Compound & Symmetry & Case & Theory & Remark & Result \\
\hline
hexagonal molybdenum phosphide (MoP) & P$\bar{6}$m2 & Pt interstitial defect & optB86b-vdW on r2SCAN geometries & not checked against measurements & solution energy of Pt relative to bulk Pt 5.49 eV \\
perovskite CaTiO3 with 1 La for Ca and 1 Na for Ca in 8 formula units & - & lowest arrangement found, stress-free, space group Pm, pseudocubic axes a ≤ b ≤ c & PBEsol & the same calculation in r2SCAN+rVV10 missed its lab check; the perovskite cell's tilts and polarity may come from its cation order; the cell is polar, so this may be a frozen ferroelectric's response & soft-mode frequency ω$_{s}$ in the a direction 64 cm-1; ω$_{soft}$ (E ∥ b) 99 cm-1; soft-mode frequency along the c axis 191 cm-1; soft-mode share of the a-axis lattice permittivity 0.77; relative contribution of the soft mode to the lattice dielectric constant along b 0.59; soft-mode dielectric strength normalised to the sum over all polar phonons (E ∥ c) 0.11 \\